Crystal, System, Theory, Remark, Binding energy E_b of the ruthenium 3d5/2 level with respect to the Fermi energy after calibration to one experimental line [eV]
bare RuAl(110) surface, "surface Ru atom (bonded to 6 Al and 4 Ru, and to Si of the adsorbate; level with the adsorbate-free surface's top heavy atom) beside reacted SiCl4 (split into Cl2Si (on Ru) and 2 × Cl (on Al and Ru)), 1.00 nm⁻² coverage", r2SCAN ΔSCF on r2SCAN+rVV10 geometries, "its lab check passed, but had no case like this; its calibration, in a metal, may not carry over; other products may be lower", 279.05